Computed values

crystal; symmetry; functional; result
LaNiBN; P4/nmm; r2SCAN; "bare Drude plasma energy 4.64 eV; minimum principal-axis bare plasma energy ħω_p,min 3.80 eV; lowest plasmon energy ħω_pl 12.85 eV; αs (opaque sample) 49 %; T_vis of a 10 nm film 42 %; spectral extent of optical hyperbolicity 0.00 eV"
PdNbTi₂; P4/mmm, tetragonal; r2SCAN; "bare Drude plasma energy 5.05 eV; minimum principal-axis bare plasma energy ħω_p,min 4.37 eV; lowest plasmon energy ħω_pl 11.14 eV; plasmonic figure of merit −ε′/ε″ at 633 nm 0.43; αs (opaque sample) 32 %; T_vis of a 10 nm film 18 %"
Ag5ZnGa; P4/mmm; r2SCAN; "bare Drude plasma energy 8.11 eV; minimum principal-axis bare plasma energy ħω_p,min 7.61 eV; plasmonic figure of merit −ε′/ε″ at 633 nm 3.3; αs (opaque sample) 13 %; T_vis of a 10 nm film 44 %; spectral extent of optical hyperbolicity 0.00 eV"
Al₂CaSrSi₂; P3̄m1, trigonal; r2SCAN; "bare Drude plasma energy 4.06 eV; minimum principal-axis bare plasma energy ħω_p,min 3.06 eV; lowest plasmon energy ħω_pl 13.11 eV; αs (opaque sample) 57 %; T_vis of a 10 nm film 42 %; spectral extent of optical hyperbolicity 0.08 eV"